Calculated properties

We ran the RPA on formation and cohesion (on r²SCAN's orbitals) on Co2HfGe (P63/mmc) (remark: from ferromagnetic hcp Co) and found that its formation energy from exact exchange plus RPA correlation (EXX+RPA) is -0.34 eV per atom.
We ran the RPA on formation and cohesion (on r²SCAN's orbitals) on hexagonal GeTi₂ (No. 194) (remark: from hcp Ti) and found that its formation energy from exact exchange plus RPA correlation (EXX+RPA) is -0.56 eV per atom.
We ran the RPA on formation and cohesion (on r²SCAN's orbitals) on tetragonal GaHg₂Sn (No. 122) (remark: from white Sn) and found that its formation energy from exact exchange plus RPA correlation (EXX+RPA) is 0.08 eV per atom.
We ran the RPA on formation and cohesion (on r²SCAN's orbitals) on MgTi3N4 (Pm-3m) and found that its formation energy from exact exchange plus RPA correlation (EXX+RPA) is -1.59 eV per atom and its E_coh (RPA) is 5.87 eV per atom.